{"compound": "LiSrCuF6", "space_group": "P312, trigonal", "method": "mBEEF", "atomic volume [Å³/atom]": 13.3}
{"compound": "La2MgZnN", "space_group": "P4/mmm, tetragonal", "method": "PBEsol", "atomic volume [Å³/atom]": 21.9}
{"compound": "Te2As2Se", "space_group": "C2/m, monoclinic", "method": "r2SCAN+D3(BJ)", "atomic volume [Å³/atom]": 26.5}
{"compound": "In3NPSb", "space_group": "Cm, monoclinic", "method": "PET-OMAD-S (machine-learned potential)", "atomic volume [Å³/atom]": 24.4}